First-principles data

Calculations on Ta6VFe(100) surface [I4/mmm] (11.2 Å film) with HSE (remark: doubtful: it includes the strain energy of another functional's geometry) yield a surface formation energy of 2.76 J m-2.
Calculations on SnSi3C2Ge2 [P3m1] with MACE-MPA-0 (machine-learned potential) yield a formation energy from the elements of 0.38 eV per atom.
With GGA-PBEsol, we obtain for a neutral F vacancy (VF) (next to 2 Ni) in a sheet of NiBi2F8 (33-atom cell) a total spin moment per cell of 5 Bohr magnetons and a largest on-site spin moment of 1.577 Bohr magnetons.
Calculations on Ag2HgSnSeSTe2 [Cm] with GGA-PBEsol yield a volume per atom of 29.1 Å^3/atom.
Calculations on a neutral Nb vacancy (VNb) in Ba2BiNbO6 [I4/m] (40-atom cell) with HSE (remark: doubtful: a missing or small moment may come from starting with too little spin, or none) yield a calculated energy gap between occupied and unoccupied states of 0.000 eV.
With GGA-PBEsol, we obtain for a neutral Ga interstitial in Ca3Ga2Ge2 [Immm] (35-atom cell, from the pure elements) an E_f of 1.46 eV.
With HSE, we obtain for Hf2Pd3Ag [P4mm] (remark: doubtful: it includes the strain energy of another functional's geometry) a formation energy from the elements of -0.79 eV per atom.
Calculations on Mg3Zn4O7 [C2/m] with LDA yield a calculated width of the largest electronic gap close to EF of 2.301 eV and a calculated energy gap between occupied and unoccupied states of 2.301 eV.